DFT results

At the DFT-PBEsol level, the (101) twin boundary in C54 TiSi2 (with a the shortest axis and c the longest) (remark: not checked against measurements) shows a work of separation of 3.89 J/m². At the PBEsol + spin-orbit coupling + Boltzmann transport level, annealed fcc Ir(111) surface with 7.8 randomly deposited F atoms per nm² (arithmetic mean, n = 2 samples, simulation cell 102 Å² in area) (remark: the same calculation in r2SCAN missed its lab check) shows a diffuseness 1 - p of electron scattering (share of drift momentum lost, 0 if specular) of 0.804 and an added resistivity times thickness per surface of a thick film of 5.01 μΩ cm nm. At the PW6B95-D3(BJ)//ωB97X-D3(BJ) level, gas-phase ligand exchange between SiHCl3 and BH3 to form SiH2Cl2 and BH2Cl (remark: not checked against measurements) shows a reaction enthalpy at 298 K of -8.2 kJ/mol. At the ωB97M-V//ωB97X-D3(BJ) level, the gas-phase dissociation Ru(allyl)(CO) → Ru(CO) + allyl (remark: not checked against measurements) shows a bond dissociation energy at 0 K of 2.85 eV. According to ωB97M-V/C-PCM//B3LYP-D4 with no outer waters, the aqueous half-reaction [MoO2F4]²⁻ + H⁺ + e⁻ ⇌ [MoOF4(OH)]²⁻ (remark: the same calculation in ωB97M-V/SMD missed its lab check) has a standard reduction potential vs SHE of 0.34 V. According to RPBE//r²SCAN+rVV10, the reaction H2 → H* + H* (with one H going to the surface's O) on Mo(110) + (2×1)-O(3-fold hollow) at θ = 1/2 (supercell area of 1.12 nm²) (remark: r2SCAN+rVV10 missed its lab check on barriers) has an activation barrier (from the adsorbed state) of 0.66 eV and a transition-state energy (relative to the separated reactants) of 0.88 eV. According to DD-PBE0 on r²SCAN geometries, an added K atom in a-MgSiO3 (Fermi energy at midgap) (remark: not checked against measurements; a learned potential made the glass) has a most stable charge state of 1 e. According to DFT-PBEsol, tetragonal PbTiO3 with a 180° domain wall parallel to (100) (both lattice directions normal to the polar axis strained by -2%) (remark: the same calculation in r2SCAN+rVV10 missed its lab check) has a wall width 2ξ of a tanh profile of 2.1 Å. At the ωB97M-V/SMD//B3LYP-D4 with no outer waters level, the aqueous conversion of [Cu(C2HO4)(H2O)5]⁺ (octahedral, doublet, ligand bound by 1 carboxyl O, protonated at carboxyl O) to [Cu(C2HO4)(H2O)3]⁺ (square pyramidal, doublet, ligand bound by 2 carboxyl O, protonated at carboxyl O) (balanced by liquid water; ligand, in any protonation state: oxalate) (remark: not checked against measurements) shows a standard Gibbs energy change at 25 °C of -0.4 kJ/mol. At the DFT-PBEsol level, gallium-doped ZrO2 in the polar Pca2_1 phase, Ga on 6.25% of cation sites with compensating V_O on 1.56% of O sites (coherently strained (001) film, -3% biaxial, disorder represented by one Zr30Ga2O63 quasirandom cell, single ferroelectric domain, 1-axis long, 3-axis parallel to the fluorite-referenced polarization) (remark: not checked against measurements) shows an elastic constant C44 of 70 GPa, an elastic constant C55 of 73 GPa and an elastic constant C66 of 122 GPa. According to RPBE//rev-vdW-DF2, SiClF* → SiCl* + F* on the Si-terminated TaSi2(10-12) surface (remark: the surface itself rearranges) has an activation barrier from the adsorbed reactant of 0.54 eV. According to HSE06+D3(BJ)//r²SCAN+rVV10, Co_1 on monolayer WSe2 (remark: the same calculation in r2SCAN+rVV10 missed its lab check on metal adatoms) has an adsorption energy from the free atom (negative if bound) of -0.873 eV. At the HSE06 on r²SCAN geometries level, an O atom (bonded to 2 In and 1 Ga; 2.75 Å from the defect) at interstitial H (charge +1; as a hydroxyl; nearest metals In at 2.6 Å, In at 2.6 Å, In at 2.8 Å, Ga at 3.3 Å and In at 3.3 Å) in a-InGaZnO4 (remark: such values missed their lab check; a learned potential made the glass; the sign means little, as η is near 1) shows a quadrupole coupling C_Q of ¹⁷O of 3.98 MHz. At the DFT-HSE06 level, a V_O–NH complex near the a-SiO2/a-InGaZnO4 interface (model 2) (depth in a-InGaZnO4 = 0.5 Å, relative to interface 1) (remark: one site in one model; the passivant doesn't stay bonded at the defect) shows a net spin moment (charge state +2) of 0.00 μB. At the optB88-vdW//rev-vdW-DF2 level, SiHI2 adsorbed on Si-terminated NbSi2(10-12) precovered with 6.5 Br per nm² (1.53 nm² cell) (remark: the same calculation in rev-vdW-DF2 missed its lab check on clean surfaces; the surface itself rearranges; the layer rearranges into a higher form than its reference, and a lower one may exist) shows a formation energy (against HI(g), SiH4(g) and H2(g)) of -1.51 eV. At the r²SCAN+rVV10 level, rutile TiO2 with 1 Hf for Ti in 8 formula units ((110) film at +2% biaxial strain, space group C2/m, the ideal rutile cell's axes a ≤ b) (remark: not checked against measurements; for one orientation of the dopants; its symmetry isn't settled) shows a lattice constant a of 4.643 Å, a lattice constant b of 4.643 Å, a lattice constant c of 3.046 Å, a volume per formula unit of 32.81 Å³ and a largest deviation of a cell angle from 90° of 2.3 degrees. At the r²SCAN+rVV10 level, La-doped wurtzite Al0.75Sc0.25N with La on 8.33% of cation sites ((0001) film, +1% biaxial strain, one Al32Sc12La4N48 SQS, single-domain) shows a clamped-ion piezoelectric constant e33 of -0.50 C/m², an internal-strain part of the piezoelectric constant e33 of 2.98 C/m² and a clamped-ion elastic constant C33 of 351 GPa. According to scalar-relativistic r²SCAN, an isolated system of one neutral zirconium atom and one neutral cadmium atom (lowest-lying electronic state obtained) has an energy of the next electron configuration found above the lowest (0.3 Å apart) of 0.12 eV, an energy of the next electron configuration found above the lowest (0.35 Å apart) of 0.56 eV, an energy of the next electron configuration found above the lowest (0.4 Å apart) of 0.44 eV, an energy of the next electron configuration found above the lowest (0.5 Å apart) of 0.07 eV, an energy of the next electron configuration found above the lowest (0.6 Å apart) of 0.88 eV and an energy of the next electron configuration found above the lowest (0.7 Å apart) of 0.75 eV. At the B3LYP-D4/C-PCM with no outer waters level, aqueous [Pt(SO4)(H2O)3] (square planar, singlet, ligand bound by 1 sulfuryl O; ligand, in any protonation state: sulfate) shows a highest harmonic wavenumber of 3767 cm-1. At the ωB97X-D3(BJ) level, gaseous MoH(OSi(OSiH3)3)Cp2 shows a dipole moment of 5.49 D. At the ωB97M-V//ωB97X-D3(BJ) level, gaseous Rh(OMe)2⁻ (rearranged, anion of: dimethoxorhodium) shows a ground-state spin multiplicity of 3. According to HISS, absorbed moisture (a single H2O, molecular or as two -OH groups) in amorphous indium-gallium-zinc oxide with a metal atom ratio of 2:1:3 (remark: a learned potential made the glass; not checked against measurements, and a related check on crystals missed) has a standard deviation over sites beside voids of the energy as two hydroxyls less that as the whole molecule of 0.65 eV. According to transition-state theory on r²SCAN+rVV10, the reaction N-H* + MoCl5 → N-MoCl4* + HCl at a full inhibitor layer of CF3COOH (bound by CF3COOH + NH2* → C2O2F3* + NH3; 3.4 per nm²) on amorphous Si3N4, surface groups: 4.3 NH2/nm² + 4.3 NH/nm² (10 Pa gas pressure, 1.16 nm² cell) (remark: not checked against measurements; its edge-sharing tetrahedra may be unusually reactive; one patch of a glass that a learned potential made; the slab has a lower form; with estimated vibrations) has a Arrhenius activation energy of the reaction from the adsorbed state (400 °C) of 2.01 eV, a log10 of the prefactor of the reaction from the adsorbed state in s⁻¹ (400 °C) of 10.7, a log10 of the rate constant of the reaction from the adsorbed state in s⁻¹ (400 °C) of -4.4, a log10 of the reverse rate constant in s⁻¹ (400 °C) of -0.9 and a log10 of the reaction probability per collision (400 °C) of -16.8. At the DFT-r2SCAN level, an O atom (bonded to 4 In; 3.97 Å from the defect) at interstitial H (charge -1; as a hydroxyl; nearest metals Ga at 2.5 Å, In at 2.6 Å, In at 2.9 Å, Ga at 3.0 Å and In at 3.1 Å) in non-crystalline In-Ga oxide of metal composition In:Ga = 3:1 (remark: not checked against measurements; a learned potential made the glass; metals trap two of the electrons, and in HSE06 such forms are almost never as stable as charge +1; without the cell's charged background, about 0.2 eV higher per unit of positive charge; with the core hole its sign may differ) shows an initial-state O 1s binding-energy shift (relative to its element's mean in the defect-free film) of -0.15 eV and an initial-state O 1s binding-energy shift (relative to the same atom without the defect) of 0.04 eV.